formula	system	functional	remark	result
reaction ScCp3* → Sc(cyclo[CCHCHCHCH])Cp2* + H* on Al/Sc-terminated Al3Sc(111) precovered with 15.3 Al per nm²	A = 2.03 nm²	r2SCAN+rVV10//rev-vdW-DF2	the same calculation in rev-vdW-DF2 missed its lab check on clean surfaces' barriers; the barrier may be too high, as the path starts above the reactants' lowest state; the surface itself rearranges; a lower path, on which other bonds change too, may exist; the barrier may be too low, as DFT didn't follow the whole path	apparent activation barrier, referenced to the gas-phase reactant 0.05 eV; change in apparent activation energy relative to the clean surface, both measured from the gas phase 0.43 eV
dissociative step Si2Cl6* → 2 SiCl3* on the Si-terminated NbSi2(10-12) slab precovered to 5.2 Br nm⁻²	A = 1.53 nm²	optB88-vdW//rev-vdW-DF2	the same calculation in rev-vdW-DF2 missed its lab check on clean surfaces' barriers; the barrier may be too low, as DFT didn't follow the whole path	apparent activation barrier, referenced to the gas-phase reactant 0.81 eV
reaction TiCpCl3* → Ti(cyclo[CCHCHCHCH])Cl3* + H* on Al-terminated Al3Ti(110) precovered with 7.1 CH3 per nm²	A = 1.4 nm²	rev-vdW-DF2	this method missed its lab check on clean surfaces' barriers; the layer has a lower arrangement that the search missed; the search may have missed a lower arrangement of the layer; the layer is metastable	apparent activation barrier, referenced to the gas-phase reactant 1.65 eV
the reaction Si3H8* → SiH3SiH2SiH2* + H* on Si-terminated C54-TiSi2(111) precovered with 8.8 Br per nm²	1.36 nm² cell	r2SCAN+rVV10//rev-vdW-DF2	the same calculation in rev-vdW-DF2 missed its lab check on clean surfaces' barriers; the layer has a lower arrangement that the search missed; the surface itself rearranges; counts from the reactant's rearranged layer; the top may be too high, as its layer is in a higher form than the reactant's; the search may have missed a lower arrangement of the layer; may include a further rebuilding of the surface; the layer is metastable	apparent activation barrier, referenced to the gas-phase reactant 2.04 eV
reaction (CH3)2NNH2* → N(CH3)2* + NH2* on Rh(111) precovered with 1.3 hfac per nm²	1.57 nm² cell, hfac: hexafluoroacetylacetonate	rev-vdW-DF2	this method missed its lab check on clean surfaces' barriers; any barrier to entering the layer is left out	apparent activation barrier, referenced to the gas-phase reactant -1.58 eV
N2O(ads) → N2(ads) + O(ads) on acetylacetonate-covered Mo(110) (2.3 ligands/nm²)	1.75 nm² cell, acac: acetylacetonate	r2SCAN+rVV10//rev-vdW-DF2	the same calculation in rev-vdW-DF2 missed its lab check on clean surfaces' barriers; the layer has a lower arrangement that the search missed; the layer rearranges into a higher form than its reference, and a lower one may exist	apparent activation barrier, referenced to the gas-phase reactant -3.03 eV
reaction AlH2(dmap)* → AlH(dmap)* + H* on Al/Cu-terminated θ-CuAl2(101)	dmap: 1-dimethylamino-2-propoxide	optB88-vdW//rev-vdW-DF2	the same calculation in rev-vdW-DF2 missed its lab check; the path may not begin at the reactant's pose	apparent activation barrier, referenced to the gas-phase reactant -1.46 eV
SiH3N(CH3)2(ads) → N(CH3)2(ads) + SiH3(ads) on Si-terminated MoSi2(112) (tetragonal phase) precovered with 14.5×10¹⁴ F atoms/cm²	A = 1.24 nm²	optB88-vdW//rev-vdW-DF2	the same calculation in rev-vdW-DF2 missed its lab check on clean surfaces' barriers; the layer has a lower arrangement that the search missed; the barrier may be too high, as the path starts above the reactants' lowest state; the surface itself rearranges; the layer rearranges into a higher form than its reference, and a lower one may exist; may include a further rebuilding of the surface	apparent activation barrier, referenced to the gas-phase reactant 1.91 eV; change in apparent activation energy relative to the clean surface, both measured from the gas phase 2.75 eV
elementary step HCOOH* → COOH* + H* on the Ir(111) surface precovered by 2.5 Me-amd nm⁻²	1.61 nm² cell, Me-amd: N,N'-dimethylacetamidinate	r2SCAN+rVV10//rev-vdW-DF2	the same calculation in rev-vdW-DF2 missed its lab check on clean surfaces' barriers; any barrier to entering the layer is left out	apparent activation barrier, referenced to the gas-phase reactant -0.33 eV
the reaction NH3* → NH2* + H* on Ru(10-15) precovered with 1.8 (Cp) per nm²	1.69 nm² cell	rev-vdW-DF2	this method missed its lab check on clean surfaces' barriers; any barrier to entering the layer is left out	apparent activation barrier, referenced to the gas-phase reactant -0.21 eV
reaction Co(tmeda)Cl2* → Co(tmeda)Cl* + Cl* on Si-terminated CoSi2(111) precovered with 2.7 N(CH3)2 per nm²	1.49 nm² cell, tmeda: tetramethylethylenediamine	r2SCAN+rVV10//rev-vdW-DF2	the same calculation in rev-vdW-DF2 missed its lab check on clean surfaces' barriers; only an estimate, as no saddle converged	apparent activation barrier, referenced to the gas-phase reactant -1.38 eV
reaction Ti(N(CH3)2)2Cl2* → Ti(CH3NCH2)(N(CH3)2)Cl2* + H* on Al-terminated γ-TiAl(110) precovered with 6.6 H per nm²	A = 1.37 nm²	r2SCAN+rVV10//rev-vdW-DF2	the same calculation in rev-vdW-DF2 missed its lab check on clean surfaces' barriers; the layer has a lower arrangement that the search missed; the energy of spin polarization is rev-vdW-DF2's; counts from the reactant's rearranged layer; the top may be too high, as its layer is in a higher form than the reactant's; the slab's lower magnetic state isn't used	apparent activation barrier, referenced to the gas-phase reactant -0.97 eV; change in apparent activation energy relative to the clean surface, both measured from the gas phase 0.13 eV
reaction Si2H6* → 2 SiH3* on Si-terminated tetragonal WSi2(112) precovered with 18.5 W per nm²	A = 1.24 nm²	rev-vdW-DF2	this method missed its lab check on clean surfaces' barriers; the layer is metastable; only an estimate, as no saddle converged; a reactant or product has no intact minimum	apparent activation barrier, referenced to the gas-phase reactant -4.07 eV; change in apparent activation energy relative to the clean surface, both measured from the gas phase -4.23 eV
the reaction Si2H6* → 2 SiH3* on Si-terminated IrSi(011) (axes b < a < c) precovered with 2.5 CH2CHCH2 per nm²	1.57 nm² cell	RPBE//rev-vdW-DF2	the path may rise further; any barrier to entering the layer is left out; only an estimate, as no saddle converged	apparent activation barrier, referenced to the gas-phase reactant 1.35 eV
reaction SiH4* → SiH3* + H* on Si-terminated PtSi(011) (axes b < a < c) precovered with 5.7 F per nm²	A = 1.58 nm²	rev-vdW-DF2	this method missed its lab check on clean surfaces' barriers; the layer has a lower arrangement that the search missed; the surface itself rearranges; counts from the reactant's rearranged layer; any barrier to entering the layer is left out	apparent activation barrier, referenced to the gas-phase reactant 0.24 eV
decomposition of SiH2I2* to SiHI2* + H* over silicon-terminated TaSi2(10-12) with preadsorbed fluorine (15.7 atoms/nm²)	A = 1.53 nm²	rev-vdW-DF2	this method missed its lab check on clean surfaces' barriers; the layer has a lower arrangement that the search missed; the surface itself rearranges; the layer rearranges into a lower form than its reference; the search may have missed a lower arrangement of the layer; may include a further rebuilding of the surface	apparent activation barrier, referenced to the gas-phase reactant 0.67 eV